First-principles data

formula, space group, case, method, remark, result
Ni2GaGeO6, R3, "neutral Ni vacancy (site 1 of 2), 40-atom cell", DFT-PBEsol, -, electronic DOS in a window of about ±0.4 eV centered on the Fermi energy 0.252 states/eV per atom; spin polarization around the Fermi energy 47.62 %; net μ_spin per cell 7.968 Bohr magnetons; largest local magnetic moment (spin contribution) 1.127 Bohr magnetons
ZrPd14Au, P4/mmm, "neutral Pd vacancy (V_Pd) (site 2 of 5), supercell size: 32 atoms", DFT-r2SCAN, -, electronic DOS in a window of about ±0.4 eV centered on the Fermi energy 1.107 states/eV per atom
CaMgLa2, P4/mmm, -, DFT-PBEsol, -, electronic DOS in a window of about ±0.4 eV centered on the Fermi energy 1.223 states/eV per atom
Ba3CuIn, C2/m, "neutral Ba vacancy (V_Ba) (4-fold site), supercell size: 30 atoms", r2SCAN+D3(BJ)-ATM, doubtful: a reported test of magnetic order or of stability may not show what is said of it, electronic DOS in a window of about ±0.4 eV centered on the Fermi energy 0.906 states/eV per atom
Pd6AlIn, Fm-3m, -, SCAN+rVV10, -, electronic DOS in a window of about ±0.4 eV centered on the Fermi energy 0.719 states/eV per atom
Ca2Zn7Al, P-4m2, "neutral Ca vacancy (V_Ca), supercell size: 30 atoms", HSE12s, -, electronic DOS in a window of about ±0.4 eV centered on the Fermi energy 0.441 states/eV per atom
Mg6ZrSc7, Amm2, -, DFT-r2SCAN, -, electronic DOS in a window of about ±0.4 eV centered on the Fermi energy 1.036 states/eV per atom; mixing energy relative to Mg3Zr4 and Mg3Sc4 in the I4/mmm structure -3.337 meV per atom
ZrTiWTe6, P312, -, DFT (LDA), -, electronic DOS in a window of about ±0.4 eV centered on the Fermi energy 0.591 states/eV per atom
BaCa3Al8, Cm, -, DFT-HSE06, -, electronic DOS in a window of about ±0.4 eV centered on the Fermi energy 0.431 states/eV per atom
SrPd3CuB, P6/mmm, -, r2SCAN+rVV10, -, electronic DOS in a window of about ±0.4 eV centered on the Fermi energy 0.280 states/eV per atom
SnGe5C2, P1, -, DFT-PBEsol, -, electronic DOS in a window of about ±0.4 eV centered on the Fermi energy 0.076 states/eV per atom
ZrCr6Ge6, P6/mmm, -, r2SCAN+rVV10, -, electronic DOS in a window of about ±0.4 eV centered on the Fermi energy 0.719 states/eV per atom
rock salt TiN, -, "Re incorporated on the Ti sublattice (Re_Ti), on 1 of 16 sublattice sites", OFR2, -, electronic DOS in a window of about ±0.4 eV centered on the Fermi energy 0.441 states/eV per atom
Sc4GeN3, P6_3/mmc, "In incorporated on the Ge sublattice (In_Ge), on 1 of 6 sublattice sites", DFT-HSE06, -, electronic DOS in a window of about ±0.4 eV centered on the Fermi energy 0.155 states/eV per atom
2H-NbSe2, -, "Ga incorporated on the Nb sublattice (Ga_Nb), on 1 of 8 sublattice sites", DFT-r2SCAN, -, electronic DOS in a window of about ±0.4 eV centered on the Fermi energy 0.451 states/eV per atom
L21 MnCo2Al, -, "Si incorporated on the Al sublattice (Si_Al), on 1 of 8 sublattice sites", DFT-PBEsol, -, electronic DOS in a window of about ±0.4 eV centered on the Fermi energy 0.599 states/eV per atom; spin polarization around the Fermi energy 72.72 %; net μ_spin per cell 33.02 Bohr magnetons; largest local magnetic moment (spin contribution) 2.740 Bohr magnetons
Cu2HgGeSe2Te2, C2, "Au incorporated on the Hg sublattice (Au_Hg), on 1 of 4 sublattice sites", DFT-r2SCAN, -, electronic DOS in a window of about ±0.4 eV centered on the Fermi energy 0.272 states/eV per atom
MnRuFeAl, R3m, "neutral Ru antisite on the Mn site (Ru_Mn), supercell size: 32 atoms", HISS, -, electronic DOS in a window of about ±0.4 eV centered on the Fermi energy 0.283 states/eV per atom; spin polarization around the Fermi energy -4.18 %; net μ_spin per cell 16.77 Bohr magnetons; largest local magnetic moment (spin contribution) 4.091 Bohr magnetons
NbAlC, P4/nmm, "neutral Al vacancy (V_Al), supercell size: 48 atoms", DFT-HSE06, -, electronic DOS in a window of about ±0.4 eV centered on the Fermi energy 0.364 states/eV per atom
Nb4Mo2Si3Ge, Amm2, -, DFT-PBEsol, -, electronic DOS in a window of about ±0.4 eV centered on the Fermi energy 0.632 states/eV per atom; G_VRH 122.1 GPa; polycrystalline Young's modulus (Hill) 307.8 GPa; Γ-point frequency of the computational cell's topmost phonon branch 458.2 1/cm; mixing energy relative to Nb2MoSi2 and Nb2MoGe2 in the P4/mbm structure 0.555 meV per atom; Poisson's ratio (Voigt–Reuss–Hill average) 0.260
YGe, Pnma, -, r2SCAN+SOC, -, electronic DOS in a window of about ±0.4 eV centered on the Fermi energy 0.437 states/eV per atom
Sc2FeAu, P4/mmm, "neutral Au antisite on the Fe site (Au_Fe), supercell size: 32 atoms", WC, -, electronic DOS in a window of about ±0.4 eV centered on the Fermi energy 0.673 states/eV per atom
Fe5Al3B2, P4/mbm, "neutral Fe vacancy (V_Fe) (4-fold site), supercell size: 40 atoms", DFT-r2SCAN, doubtful, electronic DOS in a window of about ±0.4 eV centered on the Fermi energy 0.545 states/eV per atom; spin polarization around the Fermi energy -41.50 %; net μ_spin per cell 24.68 Bohr magnetons; largest local magnetic moment (spin contribution) 1.808 Bohr magnetons
Ba4Sr5Ir, I4/mmm, "neutral Ba vacancy (V_Ba), supercell size: 30 atoms", DFT-HSE06, -, electronic DOS in a window of about ±0.4 eV centered on the Fermi energy 0.922 states/eV per atom
C14 Laves phase ScTc2, -, "Mg incorporated on the Sc sublattice (Mg_Sc), on 1 of 12 sublattice sites", r2SCAN+SOC, -, electronic DOS in a window of about ±0.4 eV centered on the Fermi energy 0.811 states/eV per atom
CrMnAl, I4mm, -, MGGAC, -, electronic DOS in a window of about ±0.4 eV centered on the Fermi energy 0.605 states/eV per atom
La2Rh4NiAs3, C222, -, rVV10, -, electronic DOS in a window of about ±0.4 eV centered on the Fermi energy 0.814 states/eV per atom; spin polarization around the Fermi energy -6.22 %; largest local magnetic moment (spin contribution) 0.309 Bohr magnetons
Mn5Si3-type Y5Si3, -, "Ta incorporated on the Y sublattice (Ta_Y) (15-fold site), on 1 of 20 sublattice sites", optB88-vdW, -, electronic DOS in a window of about ±0.4 eV centered on the Fermi energy 0.671 states/eV per atom
Rh4SiP, R-3m, -, OFR2, -, electronic DOS in a window of about ±0.4 eV centered on the Fermi energy 0.557 states/eV per atom
CuAl2O4, I4_1/amd, "P incorporated on the Al sublattice (P_Al), on 1 of 8 sublattice sites", LDA+U, -, electronic DOS in a window of about ±0.4 eV centered on the Fermi energy 0.172 states/eV per atom; spin polarization around the Fermi energy -98.71 %; net μ_spin per cell 1.999 Bohr magnetons; largest local magnetic moment (spin contribution) 0.416 Bohr magnetons
TaIrCo4, F-43m, -, HISS, "doubtful: the run may have ended in a false, metastable or unconverged electronic or spin state", electronic DOS in a window of about ±0.4 eV centered on the Fermi energy 0.477 states/eV per atom; spin polarization around the Fermi energy -32.06 %
Cu3AsS4, P-43m, -, vdW-DF2, -, electronic DOS in a window of about ±0.4 eV centered on the Fermi energy 0.376 states/eV per atom